Calculated properties

Calculations on a bcc Mo bicrystal with Pd at its Σ3 (110) twist boundary (1 solute atom per 0.84 nm²) with DFT (r2SCAN) (remark: not checked against measurements) yield a free-surface segregation energy, ΔE_seg^FS, relative to substitutional solute in bulk Mo, with the solute where cleavage leaves it (negative = segregation favored) of -1.22 eV.